Q: What does DFT-PBEsol give for the band of the C-H stretch of CH3 bonded to N (mixed with the antisymmetric C-H stretch of CH3 bonded to N; the higher in wavenumber of 2 such; one mode per cell) at the reacting site after the step La-O-H* + Hf(NMe2)4 → La-O-Hf(NMe2)3* + HNMe2 (earlier: LaCp3 binds at O-H and loses Cp as CpH, then H2O replaces the grafted group's Cp with OH, releasing CpH (twice)) on α-cristobalite SiO2(101) with 4.9 single silanols per nm² (1.6 nm² cell) (remark: not checked against measurements; another conformer than in r2SCAN+rVV10; other bonds also changed, which the equation doesn't show; the product may have lower forms; rough, from few k-points)?
A: The in-plane infrared intensity I_x + I_y per cell is 33 km/mol.

Q: What does r2SCAN+rVV10 give for the band of the C-H stretch of CH3 bonded to N (the higher in wavenumber of 2 such; one mode per cell) at the reacting site after the step SiMe3(NMe2) → SiMe3* + NMe2* on bare β-Si3N4(0001) (1.5 nm² cell) (remark: not checked against measurements; the product may have lower forms)?
A: The infrared band strength per cell for out-of-plane polarisation is 0.5 km/mol.

Q: What does rev-vdW-DF2 give for the band of the scissor of AsH2 bonded to Ge (one mode per cell) at the reacting site after the step AsH3(g) → AsH2* + H* (at two bonded surface atoms (bare Ge and bare Ge)) on otherwise hydrogen-covered silicon (110) face (lateral cell size 1.3 nm²) (remark: not checked against measurements; the product may have lower forms)?
A: The infrared band strength per cell for out-of-plane polarisation is 0.0 km/mol.

Q: What does DFT-PBEsol give for the band of the O-H stretch of OH bonded to Ga and In (one mode per cell) at the reacting site after the step O-H* + AlMe3 → O-AlMe2* + CH4 on a-InGaZnO4 with 6.9 surface OH sites per nm² (lateral cell size 1.2 nm²) (remark: not checked against measurements; one small patch, and a learned potential made the glass; the product may have lower forms)?
A: The infrared band strength per cell for out-of-plane polarisation is 25 km/mol.

Q: What does r2SCAN+rVV10 give for the band of the O-H stretch of hydrogen-bonded OH bonded to two Hf (one mode per cell) at the reacting site before the step O-H* + HfCl4 → O-HfCl3* + HCl on a-HfO2 with 6.7 surface OH sites per nm² (lateral cell size 1.2 nm²) (remark: not checked against measurements; one small patch, and a learned potential made the glass)?
A: The infrared band strength per cell for out-of-plane polarisation is 9.8 km/mol.

Task: estimate the DFT-PBEsol result for the band of the O-H stretch of hydrogen-bonded OH bonded to three Al (3 modes per cell) at the reacting site before the step O-H* + SiMe3(NMe2) → O-SiMe3* + HNMe2 on hydroxylated α-Al2O3(1-102) slab bearing 4.1 terminal and 4.1 bridged OH per square nanometer of surface (lateral cell size 1.2 nm²) (remark: not checked against measurements).
Answer: infrared band strength per cell for out-of-plane polarisation 530 km/mol

Q: What does rev-vdW-DF2 give for the band of the antisymmetric Ru-C stretch of CH bonded to two C and Ru (4 modes per cell) at the reacting site after the step RuCp2 → C10H9Ru* + H* (RuCp2 dissociates at a C-H bond of a ring) on O/Ir(111) at θ = 1/4 ML, fcc hollow sites, (2×2) (lateral cell size 1.0 nm²) (remark: not checked against measurements; the product may have lower forms)?
A: The infrared band strength per cell for out-of-plane polarisation is 13 km/mol.